Computed values

We ran PET-MAD-S 1.6 (machine-learned potential) on VBGe₂ [P3m1] (remark: without LO-TO splitting) and found that its highest zone-center phonon frequency is 477 cm⁻¹.

We ran DFT-LDA on a neutral C interstitial defect in YPtCd [I4mm] (27-atom supercell, referenced to the pure elements) (remark: doubtful: it includes the strain energy of another functional's geometry) and found that its formation energy is 1.82 eV.